With r2SCAN-D4//ωB97X-D3(BJ), we obtain for the gas-phase dissociation Si(OMe)2(OEt) → Si(OMe)(OEt) + OCH3 (remark: not checked against measurements) a 0 K bond dissociation energy of 2.89 eV.